First-principles data

compound & space group & system & method & calculated bandgap energy [eV] \\
\hline
BaMgGa3 & - & film, in (100) orientation,, t ≈ 14 Å, outermost Ga atoms replaced with In & HISS & 0.0 \\
NbRhAl2 & - & film, in (110) orientation,, ~8 Å thick, indexed on the ordered crystal's axes, outermost Al replaced by Co & HISS & 0.0 \\
NaGeP & P63mc & (11-20) surface, 10.9 Å film & HISS & 1.2 \\
IrCo5 (10-10) surface & P-62m, hexagonal & 11.3 Å thick film & hybrid DFT (HSE06) & 0.0 \\
BeZnTe2 (0 1 0) surface & Cm, monoclinic & 8.2 Å thick film & hybrid DFT (HSE06) & 2.7 \\
CdIrAlSn & Cmc2_1, orthorhombic & - & SOGGA & 0.0 \\
CaLaZnIn (1 1 0) surface & F-43m, cubic & 8.0 Å thick film & HISS & 0.0 \\
BaIrPtGa2 & P4/nmm & (100) surface, 6.6 Å film & hybrid DFT (HSE06) & 0.0 \\